Simulation summary

1. orthorhombic V48Ga15BC16 (No. 42), (011) surface plane: r2SCAN surface energy σ 2.5 J m-2
2. orthorhombic FeGa (No. 62), (101) surface plane: r2SCAN surface energy σ 1.2 J m-2